low-cristobalite SiO2(101) (single-silanol coverage: 4.9 nm⁻²), band of the Si-O stretch of O bonded to Hf and Si (mixed with the Hf-O stretch of O bonded to Hf and Si; one mode per cell) at the reacting site after the step O-HfCl3* + H2S → O-HfCl2(SH)* + HCl (earlier: HfCl4 binds at O-H and loses Cl as HCl), in-plane cell area of 1.6 nm² / GGA-PBEsol (remark: not checked against measurements; the product may have lower forms) / IR intensity per cell from the dynamic dipole normal to the surface: 280 km/mol